Task: estimate the PBEsol result for tetragonal EuCuGa₃ (No. 107).
Answer: room-temperature resistivity 19 μΩ cm

Q: What does r²SCAN+rVV10 give for orthorhombic BiSbS₃ (No. 62)?
A: The rate of change of the top mode's frequency with pressure is -1.3 cm-1/GPa, the mode Grüneisen parameter γ(ω_max) is -0.13, the γ_min for phonon modes with ω ≥ 50 cm-1 is -0.23 and the bulk modulus B is 32 GPa.

Task: estimate the r²SCAN+rVV10 result for Cs2HfS3 (Cmcm) (at 300 K).
Answer: median group speed of heat-carrying modes in the direction of poorest heat conduction 1.2 km s⁻¹ and median lifetime of heat-carrying phonons along the direction of lowest thermal conductivity 7.4 ps

Task: estimate the HSE06 result for LiEuPS4 (I41/acd).
Answer: optical permittivity ε_opt 4.14, optical refractive index 2.04, birefringence magnitude 0.023, below-gap reflectance 0.116 and α_e 19.9 Å³ per formula unit